DFT results

We ran PET-OMat-S (machine-learned potential) on thallium indium sulfide (TlIn₃S₄) [I4̄2m] and found that its mean atomic volume is 26.6 Å3/atom.
When a neutral Zn-on-Cd antisite in CdZnS2 [P-4m2] (32-atom cell, from the pure elements) is calculated with PBE, the ΔEf is -0.30 eV.
When the (010) surface of HfWN2O2 [Pc] (10.1 Å film) is calculated with PBEsol, the calculated Eg^dir is 2.148 eV.
When bulk SnSe2 (P-3m1) is measured, the band gap is 1.02 eV. We ran vdW-DF-cx on an atomically thin sheet of 1T-tin diselenide (5 layers) and found that its calculated energy band gap is 0.45 eV.
We ran r2SCAN on Co-site Zn (next to 6 Co, 1 Ge and 6 Si) in ordered CoGe₀.₂₅Si₀.₇₅ [R3] (1 in 16) (remark: doubtful: the moment doesn't fit the electron count, so bands are partly filled on this k-mesh) and found that its total magnetization of the cell is 0.844 Bohr magnetons and its highest spin moment of any atom is 0.102 Bohr magnetons.
We ran MACE-MPA-0 (machine-learned potential) on a neutral Mg vacancy in magnesium telluride [Cmc2₁] (under +1.5% of biaxial strain in the (10-10) plane, 32-atom cell, Mg-rich) and found that its ΔEf is 2.15 eV.
When titanium iridium silicide (Ti₃IrSi₄) [Pm] is calculated with r2SCAN, the density of states N(E) averaged over approximately EF ± 0.4 eV is 0.514 states/eV per atom.
We ran PBEsol on the (112̄0) surface of B₂NP [R3m] (10.2 Å film) and found that its work function φ is 4.79 eV.
When the (001) surface of LuTaO4 [P2/c] (7.9 Å film) is calculated with PBE, the IP is 6.28 eV.
We ran RPBE on Al₆PSb₃As₂ [Pm] (remark: doubtful: it includes the strain energy of another functional's geometry) and found that its mixing enthalpy with respect to Pm Al₆PAs₅ and Pm Al₆PSb₅ is 23.92 meV per atom.
We ran PET-OMAD-S (machine-learned potential) on Ge-site Sb (site 4 of 4) in SnSi₅Ge₆ [Pmm2] (1 in 12) and found that its substitution energy E_sub is 0.66 eV.
When the (010) surface of lithium titanium oxide (LiTi₂O₄) [Imm2] (6.0 Å film) is calculated with PBEsol, the nearest-neighbor distance averaged over all atoms is 1.912 angstrom, the film thickness measured between the outermost atomic centers is 4.529 angstrom and the minimum interatomic distance is 1.812 angstrom.
When Na-site Mg in B1 sodium hydride (1 in 16) is calculated with PBEsol, the lattice parameter a is 4.790 angstrom, the avg. dopant–NN distance (6 neighbors) is 2.090 angstrom and the change in cell volume per atom is -0.037 %.
We ran optB88-vdW on an atomically thin sheet of tin platinum sulfide (SnPt₂S₆) [P3̄1m] (2 layers) and found that its conduction band minimum below the vacuum level is 4.96 eV.
When the (101̄0) surface of molybdenum monocarbide [P6₃/mmc] (10.0 Å film) is calculated with PW91 (remark: doubtful: it includes the strain energy of another functional's geometry), the specific surface energy is 2.15 J/m^2.
We ran r2SCAN on the (110) surface of MnFePtNi [P4mm] (11.4 Å film) and found that its work function φ is 4.62 eV.
When BaCdAsF [P4/nmm] is calculated with r2SCAN, the formation enthalpy is -2.10 eV/atom.
We ran PBE on RuPtO4 [Cmmm] and found that its formation enthalpy is -0.78 eV/atom.
When Bi₂Te₂S [R3̄m] is calculated with r2SCAN+D4, the harmonic mean of the directional hole effective masses is 0.086 m_e.
When intermetallic LiAg₂Zn [Fm3̄m] is calculated with PBEsol (remark: doubtful: the k-mesh, or the interpolation on it, may be too coarse), the density of states N(E) averaged over approximately EF ± 0.4 eV is 0.318 states/eV per atom.
We ran PBEsol on yttrium scandium indium nitride (YSc₂In₃N₆) [C2/m] and found that its mean atomic volume is 12.4 Å3/atom.
We ran LDA on Mo3W3CoIr [R3] and found that its total magnetic moment per atom is 0.16 μB per atom.
We ran PW91 on the (100) surface of lutetium nickel borocarbide [I4/mmm] (5.1 Å film) and found that its work function φ is 4.27 eV.
When the (112̄0) surface of titanium molybdenum carbide (TiMoC) [P3m1] (7.5 Å film) is calculated with LDA (remark: doubtful: it includes the strain energy of another functional's geometry), the specific surface energy is 3.49 J/m^2.
We ran r2SCAN on AlIn₅PNAs₃Sb [P1] and found that its volumetric mass density is 5.401 g/cc, its nearest-neighbor distance averaged over all atoms is 2.372 angstrom, its lattice parameter a is 6.822 angstrom, its b-axis length is 7.177 angstrom, its lattice parameter c is 7.189 angstrom and its average distance from P to its 4 nearest neighbors is 2.567 angstrom.
We ran AM05 on a neutral Se-on-Te antisite defect in ordered CdSe₀.₅Te₀.₅ [R3m] (under -1.2% of biaxial strain in the (0001) plane ({111} on the underlying cubic axes), 28-atom cell) and found that its calculated ε(lowest unoccupied) − ε(highest occupied) is 0.160 eV.
When an atomically thin sheet of antimony(III) telluride [R3̄m] (3 layers) is calculated with PBE+D3, the cleavage energy is 0.37 J/m^2.
When Ni3Mn (Pm-3m) is measured, the ordered moment is 3.2 μB (for Mn, ordered alloy). When L12 Ni₃Mn is calculated with PW91, the density of states N(E) averaged over approximately EF ± 0.2 eV is 0.956 states/eV per atom, the spin polarisation of the electronic states near the Fermi level is 5.92 % and the highest spin moment of any atom is 3.220 Bohr magnetons.
When TiMoSi2 [Pmn21] is calculated with SevenNet-l3i5 (machine-learned potential), the lowest optical-branch frequency at the BZ center (negative for an imaginary mode) is 102.9 1/cm.
We ran PBEsol on the (110) surface of intermetallic IrCu [P4/mmm] (11.3 Å film) and found that its work function φ is 5.29 eV.
We ran PBE on Cd substituting for Ag (site 2 of 2) in ε-Ag3Sn [Pmmn] (1 in 24) (remark: doubtful) and found that its substitution energy E_sub is 0.12 eV.
We ran PBEsol on the (001) surface of B1 aluminum nitride (10.1 Å film) and found that its nearest-neighbor distance averaged over all atoms is 2.012 angstrom, its film thickness measured between the outermost atomic centers is 8.177 angstrom and its minimum interatomic distance is 1.997 angstrom.